Simulation summary

formula & space group & method & remark & formation energy [eV per atom] \\
\hline
SnGe4Se5 & Immm & DFT (r2SCAN) & - & -0.18 \\
La3Ni2N3P2 & I4/mmm & DFT (r2SCAN) & - & -1.36 \\
Mg2AuInS4 & I-42m & WC & doubtful: it includes the strain energy of another functional's geometry & -0.86 \\
ordered Zr0.5Ti0.5B & P21/c & DFT (PBEsol) & - & -0.76 \\
Co2CuZr3 & P4/mmm & RPA@r2SCAN & - & -0.21 \\
Pt3RuSi4Zr2 & P-4m2 & DFT (PBEsol) & - & -0.95 \\
PtSe2 & R-3m & r2SCAN+rVV10 & - & -0.44 \\
Ni2PdRhSn2 & P4mm & PET-OMat-S (machine-learned potential) & - & -0.28 \\
Cr2CuO6Sn & R3 & BEEF-vdW & doubtful: it includes the strain energy of another functional's geometry & -1.54 \\
AsIn7P2Sb4 & R3m & DFT (PBEsol) & - & -0.08 \\
Cd2PbS3 & C2/c & PET-OMAD-S (machine-learned potential) & - & -0.54 \\
Mo3S3Se2Te & P3m1 & DFT (LDA) & doubtful: it includes the strain energy of another functional's geometry & -0.80 \\